DFT results

## amorphous oxide with a metal composition of In:Ga:Zn = 5:1:3, random atom, pristine
r2SCAN ΔSCF results
remark: not checked against measurements; a learned potential made the glass
highest In 3d core-level shift among 12 sites, relative to the mean In 3d binding energy of the defect-free film: 0.41 eV
1σ spread of the In 3d core-level binding-energy shift over 12 sites: 0.21 eV
mean In 3d core-level binding-energy shift over the 7 sites bonded to 5 O (relative to the In mean in the defect-free film): -0.03 eV
mean In 3d core-level binding-energy shift over the 5 sites bonded to 6 O (relative to the In mean in the defect-free film): -0.09 eV
ΔE_B(O 1s) relative to the O average in the defect-free film (mean of 48 sites): -0.04 eV
XPS binding-energy shift of O 1s from the oxygen average in the defect-free film (lowest value among 48 sites): -0.88 eV

## ZrN (space group Fm-3m), Ca migration by the vacancy mechanism, on Zr's site, paired with a vacancy of Zr
r²SCAN results
q_Bader(Ca) at the transition state: 1.36 e
magnetic moment of Ca at the transition state: 0 μB
relaxation volume at the saddle point: 7.8 Å3
minimum Ca-N distance at the transition state: 2.34 angstrom